compound, symmetry, system, method, remark, result
orthorhombic Ru2Si, Pnma, "randomly placed Si atoms on Ru sites, defect-to-lattice-site ratio 6.2:100, corresponding to 9% of the ruthenium positions", PBEsol, -, typical Si–Si NN distance 2.75 angstrom; typical interatomic distance from silicon to the closest ruthenium atom 2.39 angstrom; typical Ru–Ru NN distance 2.69 angstrom
cubic CoSi, P213, "randomly placed Co atoms on Si sites, 6.2 per 100 lattice sites, i.e. 12% of the Si sublattice, ferromagnetic initialization", PBEsol, -, typical Si–Si NN distance 2.68 angstrom; typical interatomic distance from silicon to the closest cobalt atom 2.28 angstrom; typical Co–Co NN distance 2.43 angstrom
non-crystalline Pd2Si, -, amorphized by a melt-quench cycle, PBEsol, a learned potential made the glass, typical spacing between each silicon atom and the closest other silicon atom 3.10 angstrom; typical Si–Pd distance (closest Pd to each Si) 2.37 angstrom; typical spacing between each palladium atom and the closest other palladium atom 2.75 angstrom
non-crystalline Ni3Si, -, amorphized by a melt-quench cycle, PBEsol, one sample is partly crystalline; a learned potential made the glass, typical spacing between each silicon atom and the closest other silicon atom 2.90 angstrom; typical Si–Ni distance (closest Ni to each Si) 2.23 angstrom; typical spacing between each nickel atom and the closest other nickel atom 2.39 angstrom